Computed values

compound	space group	system	method	remark	result
triclinic Cs<sub>2</sub>Bi<sub>2</sub>O<sub>5</sub>	P1, triclinic	-	AM05	doubtful	electron effective mass m* 1.09 m₀
Hf2Mo4CN5	C2	neutral Mo-on-Hf antisite, 36-atom cell	HISS	-	mean density of states in a window of roughly ±0.4 eV centred on E<sub>F</sub> 0.255 states/eV per atom
hexagonal NaGeP (11-20) surface	P6<sub>3</sub>mc, hexagonal	10.9 Å thick film	HSE06	-	mean NN distance 2.534 angstrom; height difference between the highest and lowest nuclei in the film 9.287 angstrom; shortest nearest-neighbor distance 2.275 angstrom
trigonal Ti<sub>6</sub>N<sub>2</sub>O	P-31m, trigonal	neutral Vac<sub>Ti</sub>, 27 atoms per supercell	r2SCAN	-	mean outward relaxation of the nearest neighbours around the defect 0.100 angstrom; maximum host-atom displacement Δr<sub>max</sub> 0.103 angstrom
tetragonal yttrium disilicide	-	Ag<sub>Si</sub>, 1/20 substitution	r2SCAN	-	cell parameter a 4.020 angstrom; cell parameter along the c axis 14.32 angstrom; mean dopant-site bond length (CN = 3) 2.400 angstrom; relative variation of the volume per atom 0.632 %
La3LuO6	R-3	neutral Lu interstitial, 40-atom cell	AM05	-	total magnetic moment per cell 1 μ_B; maximum atom-resolved spin moment 0.069 μ_B
tetragonal RbCuC<sub>2</sub>	P4<sub>2</sub>/mmc, tetragonal	neutral Rb<sub>i</sub>, 32 atoms per supercell, pure elements as reference	HSE06	doubtful: it includes the strain energy of another functional's geometry	formation enthalpy 0.97 eV
tetragonal LaCu<sub>2</sub>Zn<sub>2</sub>	I4/mmm, tetragonal	Co<sub>Cu</sub>, 1/10 substitution	HSE06	-	mean density of states in a window of roughly ±0.4 eV centred on E<sub>F</sub> 0.505 states/eV per atom
orthorhombic Co<sub>6</sub>Ga<sub>5</sub>Al (010) surface	Cmmm, orthorhombic	6.0 Å thick film	PET-OMat-S (machine-learned potential)	-	surface energy 1.41 J m-2
rhombohedral Zr<sub>2</sub>VCo<sub>3</sub>	R-3m, rhombohedral	-	r2SCAN	-	mean density of states in a window of roughly ±0.4 eV centred on E<sub>F</sub> 0.899 states/eV per atom; Hill-averaged shear modulus G<sub>H</sub> 83.21 GPa; Young's modulus (Voigt–Reuss–Hill average) 217.4 GPa; second-order elastic constant C<sub>11</sub> 335.9 GPa; second-order elastic constant C<sub>12</sub> 91.83 GPa; second-order elastic constant C<sub>13</sub> 124.8 GPa
monoclinic Zr<sub>3</sub>MoC<sub>2</sub>N<sub>2</sub> (010) surface	Cm, monoclinic	4.8 Å thick film	r2SCAN+SOC	doubtful: it includes the strain energy of another functional's geometry	surface energy 2.85 J m-2
MgAg3ZnGa	P21/m	(001) surface, 8.9 Å film	HISS	doubtful	vacuum work function 4.03 eV